First-principles data

r2SCAN gives K diffusing by the vacancy mechanism in copper dialuminide (space group I4/mcm, tetragonal) (substitutional on the Al site, paired with an Al vacancy, chemical potentials limited by the elemental phases or spontaneous vacancy formation, competing compounds neglected) (remark: this method missed its lab check; diffusion in real samples may be far faster) a diffusion activation energy at the equilibrium vacancy concentration under Cu-rich conditions of 1.58 eV and a diffusion activation energy at the equilibrium vacancy concentration under Al-rich conditions of 1.82 eV.

LAK on r2SCAN geometries predicts that an In atom (bonded to 5 O; 3.89 Å from the defect) at an O vacancy holding one H (charge +1; as H on metal; the missing O was bonded to 3 Ga; nearest metals Ga at 1.7 Å, Ga at 2.0 Å, Ga at 2.3 Å, Ga at 3.3 Å and In at 3.5 Å) in amorphous InGaO_x (In/Ga = 1/1) (remark: such values missed their lab check, which had only other elements; a learned potential made the glass) has a ¹¹⁵In nuclear quadrupole coupling constant (C_Q) of -275 MHz.